{"compound": "Cs3ZnP2H", "space_group": "Cm", "system": "start: HSE06", "method": "derived from G0W0@HSE06", "widening of HSE06's gap by G0W0 [eV]": 0.82}
{"compound": "tetragonal bismuthyl chloride", "space_group": "P4/nmm", "method": "derived from G0W0@HSE06", "widening of HSE06's gap by G0W0 [eV]": 0.71}
{"compound": "Na4TeO5", "space_group": "I4", "system": "start: HSE06", "method": "derived from G0W0@HSE06", "widening of HSE06's gap by G0W0 [eV]": 1.65}
{"compound": "Rb7Br9 (rubidium bromide)", "space_group": "P2/m", "system": "start: HSE06", "method": "derived from G0W0@HSE06", "widening of HSE06's gap by G0W0 [eV]": 1.73}
{"compound": "Rb2K2O(O2)", "space_group": "C2/m", "method": "derived from G0W0@HSE06", "widening of HSE06's gap by G0W0 [eV]": 1.11}
{"compound": "Rb2O2", "space_group": "P42/mnm", "system": "start: HSE06", "method": "derived from G0W0@HSE06", "widening of HSE06's gap by G0W0 [eV]": 1.75}
{"compound": "Rb2LiNbS4 (rubidium lithium niobium sulfide)", "space_group": "Fddd", "system": "start: HSE06", "method": "derived from G0W0@HSE06", "widening of HSE06's gap by G0W0 [eV]": 1.13}
{"compound": "Rb2Cd2O3 (rubidium cadmium oxide)", "space_group": "P21/c", "system": "start: HSE06", "method": "derived from G0W0@HSE06", "widening of HSE06's gap by G0W0 [eV]": 0.74}
{"compound": "BiClF8", "space_group": "Cmcm", "method": "derived from G0W0@HSE06", "widening of HSE06's gap by G0W0 [eV]": 2.93}
{"compound": "KPtTlH6", "space_group": "F-43m", "system": "start: HSE06", "method": "derived from G0W0@HSE06", "widening of HSE06's gap by G0W0 [eV]": 1.28}
{"compound": "BaZnAsF", "space_group": "P4/nmm", "system": "start: HSE06", "method": "derived from G0W0@HSE06", "widening of HSE06's gap by G0W0 [eV]": 0.56}
{"compound": "rocksalt calcium monotelluride", "system": "start: HSE06", "method": "derived from G0W0@HSE06", "widening of HSE06's gap by G0W0 [eV]": 0.93}
{"compound": "Cs5H23 (cesium hydride)", "space_group": "P3", "system": "start: HSE06", "method": "derived from G0W0@HSE06", "widening of HSE06's gap by G0W0 [eV]": 2.02}
{"compound": "LaMoO4Br", "space_group": "P-1", "system": "start: HSE06", "method": "derived from G0W0@HSE06", "widening of HSE06's gap by G0W0 [eV]": 1.61}
{"compound": "Cs3V2O3(O2)F5", "space_group": "P-1", "system": "start: HSE06", "method": "derived from G0W0@HSE06", "widening of HSE06's gap by G0W0 [eV]": 2.08}
{"compound": "Rb2KNaS4 (rubidium potassium sodium sulfide)", "space_group": "C2", "method": "derived from G0W0@HSE06", "widening of HSE06's gap by G0W0 [eV]": 1.48}